First-principles data

Within GGA-PBEsol, a neutral Nb vacancy in Nb6BiSb (Pm-3) (32-atom cell, from the pure elements) is found to have a formation energy of 2.45 eV. A neutral lithium vacancy (VLi) in alpha-GaLiO2 (28-atom supercell, referenced to the pure elements) was studied in GGA-PBE (remark: doubtful: it includes the strain energy of another functional's geometry), where its formation energy equals 4.86 eV. Within DFT-LDA, a neutral Ga-on-Se antisite in a sheet of GaSe (32-atom cell, Se-rich) (remark: doubtful: it includes the strain energy of another functional's geometry) is found to have a formation energy of 3.93 eV. Within GGA-PBE, a neutral aluminum vacancy (VAl) (site 3 of 3) in Al5GaN6 (R3, #146) (48-atom supercell, referenced to the pure elements) is found to have a formation energy of 9.07 eV.